DFT results

1. In for Si in plane 2 (site 3, with 1 Ti and 4 Si as neighbours) at a contact of amorphous Ti0.62Si0.38 on Si, sample 2: HSE06 with spin–orbit coupling segregation energy from the bulk -1.01 eV, shift of the electron barrier 0.220 eV